Calculated properties

When Lu2Ge2O5 in P-3m1 is calculated with rVV10, the min. optical phonon freq. at Γ (imag. as negative) is -174.7 cm⁻¹. We ran LDA on CoPtSi2 in Pm (P = 12 GPa) and found that its V/N is 12.3 Å³ per atom. We ran r²SCAN on a sheet of germanium disulfide (uniaxially strained in-plane by +3%, normal to a shortest lattice vector, remaining dimensions unchanged) and found that its electron affinity is 4.41 eV. We ran SCAN on TaMo5 in Cmmm (remark: doubtful: the average over energy may be far from the value at the Fermi level itself, and can even change the other way) and found that its D(E) averaged from about 0.2 eV below to about 0.2 eV above EF is 0.508 states/eV per atom. When AgC6 in P6/mmm is calculated with r²SCAN, the V/N is 13.9 Å³ per atom. When B11 TiCu (-3% uniaxial strain parallel to [001]) is calculated with SCAN, the D(E) averaged from about 0.2 eV below to about 0.2 eV above EF is 0.535 states/eV per atom and the mean Fermi velocity ⟨vF⟩ is 3.836 10⁵ m/s. When ordered Sn0.125Si0.375Ge0.5 in P-4m2 (ε = +1.6% along [001], all other strain components zero) is calculated with GFN1-xTB (tight binding), the min. optical phonon freq. at Γ (imag. as negative) is 44.21 cm⁻¹. We ran r²SCAN on ScAlNb2O8 in C222 (+2.4% equibiaxial strain in (010)) and found that its unit-cell parameter a is 5.600 Å, its unit-cell edge length b is 9.559 Å, its unit-cell parameter c is 5.613 Å, its mass density is 4.263 g/cc, its ⟨dNN⟩ is 1.979 Å and its shortest center-to-vertex distance in the Sc coordination polyhedron is 2.092 Å.